r²SCAN+rVV10 predicts that CsPbVS4 (P21/m) has an average QTAIM charge of Cs of 0.84 e, an average QTAIM charge of Pb of 1.16 e, an average QTAIM charge of V of 1.60 e and an average QTAIM charge of S of -0.90 e.

DFT-r2SCAN predicts that Sc3Ni3Si (C2/m) has an average QTAIM charge of Sc of 1.52 e, an average QTAIM charge of Ni of -1.32 e and an average QTAIM charge of Si of -0.60 e.

DFT-r2SCAN predicts that Ni3Sb2Se2 (C2/m) has an average QTAIM charge of Ni of 0.11 e, an average QTAIM charge of Sb of 0.28 e and an average QTAIM charge of Se of -0.44 e.

r²SCAN+rVV10 gives ZnNiTe (R3m) an average QTAIM charge of Zn of 0.38 e, an average QTAIM charge of Ni of -0.15 e and an average QTAIM charge of Te of -0.23 e.

DFT-r2SCAN gives Y2Pd2Ag3 (C2/m) an average QTAIM charge of Y of 1.72 e, an average QTAIM charge of Pd of -1.15 e and an average QTAIM charge of Ag of -0.38 e.

r²SCAN+rVV10 predicts that ZrBi2 (I4/mcm) has an average QTAIM charge of Zr of 1.16 e and an average QTAIM charge of Bi of -0.58 e.

DFT-r2SCAN predicts that Ba3Sr8Ca3 (C2/m) has an average QTAIM charge of Ba of 0.42 e, an average QTAIM charge of Sr of 0.10 e and an average QTAIM charge of Ca of -0.68 e.

r²SCAN+rVV10 gives C17H18N2S2 (P-1) an average QTAIM charge of C of 0.10 e, an average QTAIM charge of H of 0.05 e, an average QTAIM charge of N of -1.27 e and an average QTAIM charge of S of -0.04 e.

DFT-r2SCAN predicts that Sr2CaRh3O8 (R3m) has an average QTAIM charge of Sr of 1.57 e, an average QTAIM charge of Ca of 1.57 e, an average QTAIM charge of Rh of 1.39 e and an average QTAIM charge of O of -1.11 e.

r²SCAN+rVV10 predicts that CsInSnBr6 (P312) has an average QTAIM charge of Cs of 0.87 e, an average QTAIM charge of In of 1.55 e, an average QTAIM charge of Sn of 1.21 e and an average QTAIM charge of Br of -0.61 e.

DFT-r2SCAN predicts that corundum-type thallium sesquioxide has an average QTAIM charge of Tl of 1.60 e and an average QTAIM charge of O of -1.07 e.

DFT-r2SCAN gives RaPdF6 (R-3m) an average QTAIM charge of Ra of 1.82 e, an average QTAIM charge of Pd of 1.90 e and an average QTAIM charge of F of -0.62 e.

r²SCAN+rVV10 gives CsAc2AgS4 (Cmcm) an average QTAIM charge of Cs of 0.80 e, an average QTAIM charge of Ag of 0.28 e, an average QTAIM charge of Ac of 2.06 e and an average QTAIM charge of S of -1.30 e.

DFT-r2SCAN predicts that ZrAsO4 (Cm) has an average QTAIM charge of Zr of 2.73 e, an average QTAIM charge of As of 2.35 e and an average QTAIM charge of O of -1.27 e.

DFT-r2SCAN gives ZrTiSb2 (P21) an average QTAIM charge of Zr of 1.25 e, an average QTAIM charge of Ti of 1.13 e and an average QTAIM charge of Sb of -1.19 e.

DFT-r2SCAN predicts that YZr3Ru4 (R-3m) has an average QTAIM charge of Y of 1.54 e, an average QTAIM charge of Zr of 1.55 e and an average QTAIM charge of Ru of -1.54 e.

DFT-r2SCAN gives Y2Ni2Ir2P3 (I-4m2) an average QTAIM charge of Y of 1.79 e, an average QTAIM charge of Ni of -0.23 e, an average QTAIM charge of Ir of -0.52 e and an average QTAIM charge of P of -0.69 e.

DFT-r2SCAN predicts that Er2Al3Si2 (C2/m) has an average QTAIM charge of Er of 1.38 e, an average QTAIM charge of Al of 0.33 e and an average QTAIM charge of Si of -1.88 e.

DFT-r2SCAN gives HfPt12In3 (P4/mmm) an average QTAIM charge of Hf of 2.01 e, an average QTAIM charge of Pt of -0.45 e and an average QTAIM charge of In of 1.13 e.

DFT-r2SCAN gives Sr3(BO3)2 (strontium orthoborate) (Pnnm) an average QTAIM charge of Sr of 1.64 e, an average QTAIM charge of B of 2.39 e and an average QTAIM charge of O of -1.62 e.

r²SCAN+rVV10 predicts that C12H19BO3 (P-1) has an average QTAIM charge of C of 0.02 e, an average QTAIM charge of H of 0.08 e, an average QTAIM charge of B of 2.30 e and an average QTAIM charge of O of -1.35 e.

DFT-r2SCAN gives Zr4Al11Ge (Pmmm) an average QTAIM charge of Zr of 0.88 e, an average QTAIM charge of Al of -0.19 e and an average QTAIM charge of Ge of -1.42 e.

DFT-r2SCAN predicts that Ga6Al7 (C2/m) has an average QTAIM charge of Ga of -0.38 e and an average QTAIM charge of Al of 0.33 e.

DFT-r2SCAN gives Ag4Au2Sn3 (C2/m) an average QTAIM charge of Ag of -0.05 e, an average QTAIM charge of Au of -0.71 e and an average QTAIM charge of Sn of 0.54 e.

r²SCAN+rVV10 gives C21H17ClFN3O2 (P1) an average QTAIM charge of C of 0.23 e, an average QTAIM charge of H of 0.08 e, an average QTAIM charge of O of -1.22 e, an average QTAIM charge of N of -0.95 e, an average QTAIM charge of Cl of -0.25 e and an average QTAIM charge of F of -0.69 e.

DFT-r2SCAN predicts that Sc4HfPt5 (P4/mmm) has an average QTAIM charge of Sc of 1.68 e, an average QTAIM charge of Hf of 1.87 e and an average QTAIM charge of Pt of -1.72 e.

DFT-r2SCAN gives CuMg2GaSe4 (I-42m) an average QTAIM charge of Cu of 0.43 e, an average QTAIM charge of Mg of 1.64 e, an average QTAIM charge of Ga of 1.10 e and an average QTAIM charge of Se of -1.20 e.

DFT-r2SCAN predicts that Li5S2Cl (P21/c) has an average QTAIM charge of Li of 0.89 e, an average QTAIM charge of S of -1.74 e and an average QTAIM charge of Cl of -0.95 e.

DFT-r2SCAN predicts that PtAu4 (Cmmm) has an average QTAIM charge of Pt of -0.08 e and an average QTAIM charge of Au of 0.02 e.

r²SCAN+rVV10 predicts that Ba5Cu2S6 (Pbam) has an average QTAIM charge of Ba of 1.45 e, an average QTAIM charge of Cu of 0.35 e and an average QTAIM charge of S of -1.32 e.

DFT-r2SCAN predicts that Ca2InAl (P4/mmm) has an average QTAIM charge of Ca of 1.29 e, an average QTAIM charge of In of -1.33 e and an average QTAIM charge of Al of -1.26 e.

DFT-r2SCAN gives Ir3PdSi4 (Pm) an average QTAIM charge of Ir of -1.38 e, an average QTAIM charge of Pd of -0.59 e and an average QTAIM charge of Si of 1.18 e.